DFT results

Crystal, Symmetry, System, Method, Result
RbKH₂, No. 123, "O atom occupying a H lattice site, 5% O doping", DFT (PBEsol), lattice constant a 3.422 Å; lattice constant c 6.846 Å; mean distance from the doped site to its 14 nearest neighbours 3.122 Å; change in volume per atom -1.018 %
In₂NP, No. 156, "neutral N self-interstitial, simulation box of 36 atoms", DFT (PBEsol), density of states within about 0.4 eV of the Fermi level 0.229 states/eV per atom